Computed values

γ-TiH (P4<sub>2</sub>/mmc) | PW91 | N(E) within ~0.2 eV of E<sub>F</sub>: 0.584 states/eV per atom | avg. Fermi velocity v<sub>F</sub>: 2.452 10⁵ m/s
tetragonal CsO<sub>2</sub> (I4/mmm), +2% equibiaxial strain in (001) | DFT-LDA | N(E) within ~0.2 eV of E<sub>F</sub>: 2.102 states/eV per atom | avg. Fermi velocity v<sub>F</sub>: 1.055 10⁵ m/s | elastic strain energy: 3.939 meV atom⁻¹ | half-trace of the in-plane stress tensor (compression negative): 1.391 GPa